First-principles data

Task: estimate the r2SCAN+rVV10 result for a free-standing (111) slab of cubic (Fm-3m) HfO2 with 5 cation layers (H2O coverage of 2 per 44 Å² on each side) (remark: not checked against measurements; the film left that phase as it relaxed, and what it became depends on the search; sensitive to the arrangement of H).
Answer: average bond length d of OH with 2 cation neighbors on the lower-vacuum-level side 2.12 angstrom, ⟨q_Bader⟩ for OH coordinated by 2 cations on the lower-E_vac surface -0.68 e, average bond length d of OH with 3 cation neighbors on the lower-vacuum-level side 2.31 angstrom and ⟨q_Bader⟩ for OH coordinated by 3 cations on the lower-E_vac surface -0.68 e